- GeC₃Si₆ (Cm), +2% biaxial strain in the (001) plane: PBEsol density of states within about 0.2 eV of the Fermi level 0.099 states/eV per atom, energy relative to the unstrained cell 7.445 meV/atom, mean in-plane stress, positive in tension 4.351 GPa
- TaRu₃ (Pm3̄m): PBE volume 14.8 Å³/atom
- W₃MoS₈ (P6̄m2), -1.2% uniaxial strain along [0001]: GFN1-xTB (tight binding) volume 17.0 Å³/atom
- Cd₃Mg₃S₅Se (Pmm2): PBEsol (remark: without LO-TO splitting) highest zone-center phonon 330 cm-1